Simulation summary

Q: What does DFT-HSE06 give for an adatom of S on free-standing monolayer InSe (remark: such sites, shapes and spins missed their lab check)?
A: The net spin moment (charge -1) is 1 μB, the distance from the S atom to its nearest neighbour, Se (charge -1) is 2.19 Å and the Bader charge of the S atom (charge -1) is -0.62 e.

Task: estimate the LAK ΔSCF on r2SCAN geometries result for the nearest metal to an H on metal at interstitial H (charge -1) in a-In-Zn-O (cation ratio In:Zn = 5:1) (remark: not checked against measurements; a learned potential made the glass; some sites include a lasting rearrangement of the glass; most sites probably have a lower form).
Answer: scatter (1σ) of the core-level Zn 2p binding-energy shift (over 5 sites where that is Zn) 0.18 eV

Q: What does ωB97M-V/SMD//B3LYP-D4 with no outer waters give for the exchange equilibrium [Hf(OH)6]^2- + C6H6O <=> [Hf(C6H5O)(OH)5]^2- + H2O in aqueous medium (ligand, in any protonation state: phenolate) (remark: not checked against measurements, and ωB97M-V/SMD's mean absolute error on binding constants is 9.3 log units)?
A: The log10 of the equilibrium constant at 25 °C is 2.7 and the standard Gibbs energy of reaction at 25 °C is -15.3 kJ/mol.

Task: estimate the DD-r2SCAN result for C(i) in GaAs (total magnetic moment 2 μB for q = 0 and 1 μB for q = -1) (remark: the spin is unsure; other motions may carry the capture; one vibration describes it poorly; such barriers missed their lab check, and real ones can be far lower).
Answer: Marcus capture barrier (hole capture at charge -1) 0.24 eV

Q: What does PBEsol on HSE06 geometries give for Ir(Ge) in rutile GeO2 (charge 0, spin 1/2, about D2h symmetry, nucleus: Ir with 6 O at 1.94 to 1.97 Å, part of the defect and with the most spin)?
A: The net spin on the atom (in its Voronoi cell) is 0.587 electrons.

Task: estimate the DFT-r2SCAN result for S(O) in bixbyite In2O3 [Ia-3] (q = +2, point group C1).
Answer: bond length S-O (at the defect) 1.681 Å and net spin moment 0 μB

Task: estimate the RPBE//r2SCAN+rVV10 result for the ligand transfer F* + SiCl3(CH3) → Cl* + SiFCl2(CH3), which hands Cl to a top Al atom (originally bonded to 5 F) on α-AlF3(01-12), five-coordinated site (surface area of 1.92 nm² per cell) (remark: not checked against measurements; the ligand ends on another atom).
Answer: reaction energy (from the most strongly bound state found to the separated products) 0.27 eV

Q: What does HSE06 on r2SCAN geometries give for a Ga atom (bonded to 4 O; 3.10 Å from the defect) at interstitial H (charge -1; as a hydroxyl; nearest metals Ga at 2.4 Å, Ga at 2.6 Å, In at 2.6 Å, Ga at 2.7 Å and In at 3.0 Å) in a-In-Ga-O (cation ratio In:Ga = 1:2) (remark: such values missed their lab check; a learned potential made the glass; metals trap two of the electrons, and in HSE06 such forms are almost never as stable as charge +1)?
A: The quadrupole coupling C_Q of ⁷¹Ga is 15.8 MHz.

Task: estimate the scalar-relativistic Hartree-Fock result for an isolated pair of neutral Lu atoms (lowest electronic state found, relative to the separate atoms) (remark: not checked against measurements).
Answer: interaction energy (0.4 Å apart) 9596.0 eV, interaction energy (0.45 Å apart) 6622.9 eV, interaction energy (0.5 Å apart) 4702.2 eV, interaction energy (0.6 Å apart) 2412.4 eV, interaction energy (0.7 Å apart) 1296.7 eV and interaction energy (0.8 Å apart) 731.8 eV

Q: What does DFT-r2SCAN give for a B(Ge)-P(Ge) pair in zinc-blende SiGe [F-43m] (an ordered alloy, charge 0, Cs symmetry, local vibrational mode: the 7th highest of 10, in a phonon gap)?
A: The share of the mode's kinetic energy (on the defect's P) is 0.18, the share of the mode's kinetic energy (on a Si 2.10 Å from the defect's B) is 0.16, the share of the mode's kinetic energy (on a Si 2.12 Å from the defect's B) is 0.15, the share of the mode's kinetic energy (on a Si 2.39 Å from the defect's P) is 0.10 and the share of the mode's kinetic energy (on the defect's B) is 0.08.

Q: What does DFT-r2SCAN give for an O atom (bonded to 1 In and 2 Ga at 1.81 to 2.38 Å) in a-In–Ga–Zn–O with cation ratio In:Ga:Zn = 1:4:1 (melt-quench model no. 8, without defects) (remark: such values missed their lab check; a learned potential made the glass)?
A: The quadrupole coupling C_Q of ¹⁷O is 4.26 MHz and the field-gradient asymmetry η is 0.86.

Q: What does ωB97M-V//ωB97X-D3(BJ) give for gaseous WCl4(NMe3) (name: tetrachloro(trimethylamine)tungsten) (remark: not checked against measurements)?
A: The adiabatic electron affinity is 2.02 eV.